Crystal; Space group; Case; Theory; Energy in RPBE above the mixture of its competing phases [meV per atom]
C3Hf2Ta2; C2/m; compare: mixture; RPBE against the same mixture relaxed again; 21